Simulation summary

[harmonic transition-state theory on r2SCAN+rVV10//rev-vdW-DF2] reaction Ir(C2H4)2(acac)* → Ir(C2H4)(acac)* + C2H4* on Ir(211) precovered with 7.7 CO per nm², 1.82 nm² cell, acac: acetylacetonate (remark: the same calculation in rev-vdW-DF2 missed its lab check on clean surfaces' barriers; DFT didn't follow the whole path; may be too fast, as any rise to the separated fragments isn't counted): log10(kf/s⁻¹) at 200 °C = 0.7, log10(kf/s⁻¹) at 300 °C = 2.9, log10(kf/s⁻¹) at 400 °C = 4.4, log10(reaction probability per collision from the gas) at 300 °C, site blocking by the layer ignored = -4.7
[harmonic transition-state theory on optB88-vdW//rev-vdW-DF2] the reaction O2* → 2 O* on Rh(211) precovered with 1.7 (Cp) per nm², 1.78 nm² cell (remark: the same calculation in rev-vdW-DF2 missed its lab check on clean surfaces' barriers; it may split as it lands; the search may have missed a lower arrangement of the layer): log10(kf/s⁻¹) at 200 °C = 11.4, log10(kf/s⁻¹) at 300 °C = 11.7, log10(kf/s⁻¹) at 400 °C = 11.9
[harmonic transition-state theory on r2SCAN+rVV10//rev-vdW-DF2] conversion of adsorbed Ru(acac)3 into adsorbed Ru(CH3C(O)CHC(CH2)O)(acac)2 plus adsorbed H on Ru(10-15) covered beforehand with 4.1 CH3 per nm², 1.69 nm² cell, acac: acetylacetonate (remark: the same calculation in rev-vdW-DF2 missed its lab check on clean surfaces' barriers; may be too fast, as any rise to the separated fragments isn't counted): log10(kf/s⁻¹) at 200 °C = 4.7, log10(kf/s⁻¹) at 300 °C = 6.0, log10(kf/s⁻¹) at 400 °C = 6.9